Computed values

Experiment gives PNO2H6 (Cmme) a density of 1.634 g/cm³ (298 K). At the rVV10 level, PNO$_{2}$H$_{6}$ in C2/m, No. 12 shows a density of 1.567 g/cm³, a mean distance to the nearest neighbour of 1.413 Å, a lattice constant a of 7.490 Å, a lattice constant b of 5.294 Å, a lattice constant c of 4.540 Å and a β of the conventional cell of 102.1 °.